We ran TASK on an O-vacancy–N complex near the SiO2/Si0.75Ge0.25(001) interface (Si0.75Ge0.25 strained to Si) (0.3 Å into the Si0.75Ge0.25 from interface 1) (remark: one site in one model; shallow levels aren't counted) and found that its thermodynamically stable charge state for all Fermi levels in the Si0.75Ge0.25 gap is -1 e.